Within scalar-relativistic r²SCAN, a pair of neutral Rh and Ta atoms in vacuum (lowest-energy state found, with respect to the isolated atoms) (remark: not checked against measurements; lacks spin-orbit coupling, which matters here) is found to have a two-body interaction energy at 1.8 Å separation of -2.754 eV and a two-body interaction energy at 2 Å separation of -4.582 eV.
a pair of neutral N and Ir atoms in vacuum (lowest-energy state found, with respect to the isolated atoms) was studied in scalar-relativistic Hartree-Fock (remark: not checked against measurements), where its two-body interaction energy at 0.5 Å separation equals 814.2 eV, its two-body interaction energy at 0.6 Å separation equals 448.3 eV and its two-body interaction energy at 0.7 Å separation equals 248.4 eV.
a pair of neutral F and Ne atoms in vacuum (lowest-energy state found, with respect to the isolated atoms) was studied in scalar-relativistic ωB97M-V (remark: not checked against measurements), where its two-body interaction energy at 1.3 Å separation equals 5.922 eV, its two-body interaction energy at 1.4 Å separation equals 3.651 eV, its two-body interaction energy at 1.5 Å separation equals 2.246 eV, its two-body interaction energy at 1.6 Å separation equals 1.377 eV, its two-body interaction energy at 1.8 Å separation equals 0.507 eV and its two-body interaction energy at 2 Å separation equals 0.175 eV.
a pair of neutral B and Rb atoms in vacuum (lowest-energy state found, with respect to the isolated atoms) was studied in scalar-relativistic PBE0 (remark: not checked against measurements), where its two-body interaction energy at 0.4 Å separation equals 810.1 eV, its two-body interaction energy at 0.45 Å separation equals 589.3 eV, its two-body interaction energy at 0.5 Å separation equals 439.0 eV, its two-body interaction energy at 0.6 Å separation equals 260.7 eV, its two-body interaction energy at 0.7 Å separation equals 165.3 eV and its two-body interaction energy at 0.8 Å separation equals 107.4 eV.